Simulation summary

Within revPBE, ClMn2P (space group P3m1) (without spin polarization) is found to have a density of states within about 0.2 eV of the Fermi level of 0.941 states/eV per atom and a mean Fermi velocity of 1.856 10⁵ m/s. Within r2SCAN meta-GGA, Au2PbSnO4 (space group P-3m1) is found to have a density of states within about 0.2 eV of the Fermi level of 0.352 states/eV per atom. Within DFT (PBEsol), NiSi (space group Pmmn) (at 12 GPa) is found to have a density of states within about 0.2 eV of the Fermi level of 0.252 states/eV per atom and a mean Fermi velocity of 5.847 10⁵ m/s. Hf3Co3GeSi2 (space group P-6) was studied in DFT (PBEsol), where its density of states within about 0.2 eV of the Fermi level equals 0.675 states/eV per atom, its largest spin moment on one atom equals 0.008 μB and its spin polarisation near the Fermi level equals 0.25 %. Within DFT (PBE), Fe2Ni5 (space group Immm) is found to have a density of states within about 0.2 eV of the Fermi level of 1.027 states/eV per atom, a spin polarisation near the Fermi level of -68.06 % and a largest spin moment on one atom of 2.704 μB. Within WC, O4TiV (space group I-4m2) (initialized in the F222 phase) is found to have a density of states within about 0.2 eV of the Fermi level of 0.546 states/eV per atom, a spin polarisation near the Fermi level of 93.44 % and a largest spin moment on one atom of 0.943 μB. Experimentally, Pt3V (phase not stated) has an ordered moment of 1 μB (for V, 1.7 K, atomically ordered). D022 Pt3V was studied in PW91, where its density of states within about 0.2 eV of the Fermi level equals 0.910 states/eV per atom, its mean Fermi velocity equals 3.163 10⁵ m/s, its spin polarisation near the Fermi level equals 30.14 % and its largest spin moment on one atom equals 0.589 μB. Ru2Si (space group P63/mmc) was studied in DFT (PBE), where its density of states within about 0.2 eV of the Fermi level equals 1.280 states/eV per atom, its spin polarisation near the Fermi level equals -17.10 % and its largest spin moment on one atom equals 0.465 μB. LiLaAg2 (space group P4/mmm) was studied in LDA (VWN), where its density of states within about 0.2 eV of the Fermi level equals 0.649 states/eV per atom and its mean Fermi velocity equals 5.173 10⁵ m/s. Within LAK, Ag2Au3Sn (space group C2/m) (cell parameters taken from Au3In2Sn) (remark: doubtful) is found to have a density of states within about 0.2 eV of the Fermi level of 0.254 states/eV per atom. Al2Au (space group Fm-3m) (cell parameters taken from AuIn2) was studied in DFT (PBEsol), where its density of states within about 0.2 eV of the Fermi level equals 0.376 states/eV per atom, its mean Fermi velocity equals 9.893 10⁵ m/s, its shear modulus (Hill average) equals 22.82 GPa, its Young's modulus (Hill average) equals 44.84 GPa, its elastic constant C11 equals 37.13 GPa and its elastic constant C12 equals 3.09 GPa. Nb4AsP3 (space group C2) was studied in revTPSS, where its density of states within about 0.2 eV of the Fermi level equals 0.124 states/eV per atom. Within LAK, ordered Zr0.5Ti0.5Si (space group Pmmm) (pressure: 6 GPa) is found to have a density of states within about 0.2 eV of the Fermi level of 0.439 states/eV per atom and a mean Fermi velocity of 5.501 10⁵ m/s. L12 GeNi3 (cell parameters taken from Ni3Mn) was studied in DFT-LDA (remark: doubtful), where its density of states within about 0.2 eV of the Fermi level equals 0.450 states/eV per atom. FeLa2MnO6 (space group R-3) was studied in r2SCAN meta-GGA (remark: not the ground state), where its density of states within about 0.2 eV of the Fermi level equals 0.200 states/eV per atom, its spin polarisation near the Fermi level equals -100 % and its largest spin moment on one atom equals 3.868 μB. Ga2Pt3Zn3 (space group Pmm2) was studied in DFT (PBE), where its density of states within about 0.2 eV of the Fermi level equals 0.327 states/eV per atom. Within WC, MoSi4Ti2Zr (space group Pmmm) is found to have a density of states within about 0.2 eV of the Fermi level of 0.515 states/eV per atom. CsCl-type RuTa was studied in DFT (PBEsol), where its density of states within about 0.2 eV of the Fermi level equals 1.538 states/eV per atom and its mean Fermi velocity equals 3.215 10⁵ m/s. Within PBE+D3(BJ), Bi4Cl3P3 (space group C2/m) is found to have a density of states within about 0.2 eV of the Fermi level of 0.290 states/eV per atom. SrNbO2Se (space group P4/mmm) (on the lattice of SrNbO2S) was studied in rSCAN, where its density of states within about 0.2 eV of the Fermi level equals 0.256 states/eV per atom. Within DFT (PBE), CrMoO6Sr2 (space group P4/mmm) (biaxial ε_∥ = +2%, (001) plane) (remark: not the ground state) is found to have a density of states within about 0.2 eV of the Fermi level of 0.307 states/eV per atom, a spin polarisation near the Fermi level of 8.12 % and a largest spin moment on one atom of 2.287 μB. Within r2SCAN meta-GGA, fcc Sb is found to have a density of states within about 0.2 eV of the Fermi level of 0.681 states/eV per atom and a mean Fermi velocity of 14.26 10⁵ m/s. Pb2Si2Sr (space group P-3m1) was studied in rev-vdW-DF2, where its density of states within about 0.2 eV of the Fermi level equals 0.262 states/eV per atom. CoNi2Si6 (space group I4/mmm) (+4.5% shear strain between [001] and [100]) was studied in RPBE, where its density of states within about 0.2 eV of the Fermi level equals 0.175 states/eV per atom.